Computed values

crystal; space group; case; method; remark; Seebeck coefficient at 900 K (doping 1e+18 per cm³) [μV/K]; Seebeck coefficient at 900 K (doping 1e+19 per cm³) [μV/K]; Seebeck coefficient at 900 K (doping 1e+20 per cm³) [μV/K]; Seebeck coefficient at 900 K (doping 1e+21 per cm³) [μV/K]
Ta3O7F; #65; electrons as charge carriers; r2SCAN + spin-orbit coupling; -; -678; -480; -284; -111
ZnTiTeO6; #163; positive charge carriers (holes); r2SCAN + spin-orbit coupling; The holes are so heavy that they may hop rather than move in bands, which the calculation assumes; 887; 689; 490; 291